Within HSE06, AlBN2 (Cm) (+0.5% (010) biaxial strain) is found to have a calculated lowest direct bandgap of 4.009 eV.
Within r²SCAN, K2TlTaSe4 (I-42m) (lattice parameters set to Rb2TlTaSe4 values) is found to have a calculated lowest direct bandgap of 2.515 eV.